First-principles data

Crystal, Symmetry, Functional, Result
AsO₂, "P1̄, No. 2", r2SCAN+rVV10, mean Bader charge (As) 2.37 e; mean Bader charge (O) -1.19 e
Tl₂LiBSe₄, "I4̄, No. 82", r2SCAN+rVV10, mean Bader charge (Li) 0.89 e; mean Bader charge (Tl) 0.64 e; mean Bader charge (B) 0.89 e; mean Bader charge (Se) -0.76 e